Calculated properties

compound & symmetry & case & method & remark & result \\
\hline
2H-WS2 & P63/mmc & B on S's site, with the pure elements as reservoirs & r2SCAN+rVV10 with HSE06 band edges & not checked against measurements & formation energy with Fermi level in mid gap 3.69 eV; most stable charge with Fermi level in mid gap -1 e \\
ordered Ge0.25Si0.75 & No. 115 & Ti(Ge) defect, an ordered alloy, with the pure elements as reservoirs & rev-vdW-DF2 with HSE06 band edges & not checked against measurements & formation energy with Fermi level in mid gap 2.15 eV; most stable charge with Fermi level in mid gap 0.00 e \\
alpha-gallium oxide & No. 167 & Fe(i) defect, with the pure elements as reservoirs & r2SCAN with HSE06 band edges & a lower state may be missing; an unsure finite-size correction; not checked against measurements & formation energy with Fermi level in mid gap 0.96 eV; most stable charge with Fermi level in mid gap 3 e \\
tetragonal zirconia & - & Ni(Zr) defect, with the pure elements as reservoirs & r2SCAN with HSE06 band edges & not checked against measurements & formation energy with Fermi level in mid gap 8.67 eV; most stable charge with Fermi level in mid gap -2 e \\
ordered In0.75Al0.25As & No. 215 & Ni(In) defect, an ordered alloy, with the pure elements as reservoirs & rev-vdW-DF2 with HSE06 band edges & not checked against measurements & formation energy with Fermi level in mid gap 1.44 eV; most stable charge with Fermi level in mid gap 0.00 e \\
anatase (titanium dioxide) & - & P(O) defect, with the pure elements as reservoirs & rev-vdW-DF2 with HSE06 band edges & an unsure finite-size correction; not checked against measurements & formation energy with Fermi level in mid gap -3.01 eV; most stable charge with Fermi level in mid gap 7 e \\
zinc-blende ZnSe & F-43m & P on Zn's site, with the pure elements as reservoirs & hybrid DFT (HSE06) & not checked against measurements & formation energy with Fermi level in mid gap 3.78 eV; most stable charge with Fermi level in mid gap 1 e; formation energy with Fermi level at valence band top (charge +3) 1.86 eV; formation energy with Fermi level at valence band top (charge +2) 2.13 eV; formation energy with Fermi level at valence band top (charge +1) 2.57 eV; formation energy with Fermi level at valence band top (charge 0) 4.11 eV \\
YAG (Y3Al5O12) & Ia-3d & Ru on Y's site, with the pure elements as reservoirs & hybrid DFT (HSE06) & a hybrid suits this metal reservoir poorly; not checked against measurements & formation energy with Fermi level in mid gap 9.12 eV; most stable charge with Fermi level in mid gap 0.00 e; formation energy with Fermi level at valence band top (charge +2) 5.84 eV; formation energy with Fermi level at valence band top (charge +1) 6.82 eV; formation energy with Fermi level at valence band top (charge 0) 9.12 eV; formation energy with Fermi level at valence band top (charge -1) 12.70 eV \\
hexagonal lanthanum oxide & No. 164 & Li(i) defect, with the pure elements as reservoirs & rev-vdW-DF2 with HSE06 band edges & a lower state may be missing; not checked against measurements & formation energy with Fermi level in mid gap -0.05 eV; most stable charge with Fermi level in mid gap 1 e \\
α-quartz silica & No. 154 & Y(Si) defect, with the pure elements as reservoirs & hybrid DFT (HSE06) & a hybrid suits this metal reservoir poorly; not checked against measurements & formation energy with Fermi level in mid gap 0.96 eV; formation energy with Fermi level at valence band top (charge -1) 4.87 eV \\
cristobalite-like germanium diselenide & No. 122 & H(i) defect, with the pure elements as reservoirs & r2SCAN+rVV10 with HSE06 band edges & not checked against measurements & formation energy with Fermi level in mid gap 0.80 eV; most stable charge with Fermi level in mid gap 1 e \\
α-tin monoxide & - & As(O) defect, with the pure elements as reservoirs & hybrid DFT (HSE06) & an unsure finite-size correction; not checked against measurements & formation energy with Fermi level in mid gap 4.96 eV; most stable charge with Fermi level in mid gap -1 e; formation energy with Fermi level at valence band top (charge -1) 5.13 eV \\
α-tellurium dioxide & No. 92 & Nb(Te) defect, with the pure elements as reservoirs & hybrid DFT (HSE06) & a hybrid suits this metal reservoir poorly; not checked against measurements & formation energy with Fermi level in mid gap -4.87 eV; most stable charge with Fermi level in mid gap 1 e; formation energy with Fermi level at valence band top (charge +1) -6.98 eV; formation energy with Fermi level at valence band top (charge -1) -1.78 eV \\
C & Fd-3m & Sc on C's site, with the pure elements as reservoirs & r2SCAN with HSE06 band edges & not converged with the cell's size; not checked against measurements & formation energy with Fermi level in mid gap 11.47 eV; most stable charge with Fermi level in mid gap -1 e \\
boron carbide (B4C) & No. 8 & H(i) defect, with the pure elements as reservoirs & rev-vdW-DF2 with HSE06 band edges & a lower state may be missing; not checked against measurements & formation energy with Fermi level in mid gap 1.80 eV; most stable charge with Fermi level in mid gap 1 e \\
α-germanium selenide & - & Hf(Ge) defect, with the pure elements as reservoirs & hybrid DFT (HSE06) & a hybrid suits this metal reservoir poorly; not checked against measurements & formation energy with Fermi level in mid gap -1.13 eV; most stable charge with Fermi level in mid gap 2 e; formation energy with Fermi level at valence band top (charge +2) -2.50 eV; formation energy with Fermi level at valence band top (charge +1) -1.69 eV; formation energy with Fermi level at valence band top (charge 0) -0.53 eV \\
zinc-blende InP & F-43m & N on P's site, with the pure elements as reservoirs & r2SCAN+rVV10 with HSE06 band edges & not checked against measurements & formation energy with Fermi level in mid gap 1.30 eV; most stable charge with Fermi level in mid gap 0.00 e \\
YAl3N4 & No. 8 & P(N) defect, an ordered alloy, on the 2a site with 4 Al neighbours at a mean 2.02 Å, with the pure elements as reservoirs & rev-vdW-DF2 with HSE06 band edges & not checked against measurements & formation energy with Fermi level in mid gap 1.04 eV; most stable charge with Fermi level in mid gap 0.00 e \\
α-Al2O3 & R-3c & As on O's site, with the pure elements as reservoirs & rev-vdW-DF2 with HSE06 band edges & not checked against measurements & formation energy with Fermi level in mid gap 12.63 eV; most stable charge with Fermi level in mid gap 0.00 e \\
ordered Sc0.125Al0.875N & No. 8 & Cr(Sc) defect, an ordered alloy, with the pure elements as reservoirs & rev-vdW-DF2 with HSE06 band edges & not checked against measurements & formation energy with Fermi level in mid gap 2.70 eV; most stable charge with Fermi level in mid gap 1 e \\
hafnium oxide (HfO2) & No. 137 & Fe(i) defect, with the pure elements as reservoirs & r2SCAN with HSE06 band edges & a lower state may be missing; not checked against measurements & formation energy with Fermi level in mid gap 2.71 eV; most stable charge with Fermi level in mid gap 2 e \\
4H-silicon carbide & No. 186 & Sr(C) defect, on the 2a site with 4 Si neighbours at a mean 1.89 Å, with the pure elements as reservoirs & rev-vdW-DF2 with HSE06 band edges & a lower state may be missing; not converged with the cell's size; not checked against measurements & formation energy with Fermi level in mid gap 10.38 eV; most stable charge with Fermi level in mid gap 2 e \\
tetragonal barium titanate & No. 99 & Zn(i) defect, with the pure elements as reservoirs & rev-vdW-DF2 with HSE06 band edges & the perfect host is probably unstable at 0 K; a lower state may be missing; not checked against measurements & formation energy with Fermi level in mid gap 1.76 eV; most stable charge with Fermi level in mid gap 2 e \\
alpha-Si3N4 & P31c & Bi on Si's site, on the 6c site with 4 N neighbours at a mean 1.74 Å, with the pure elements as reservoirs & r2SCAN with HSE06 band edges & not converged with the cell's size; not checked against measurements & formation energy with Fermi level in mid gap 7.25 eV; most stable charge with Fermi level in mid gap -1 e \\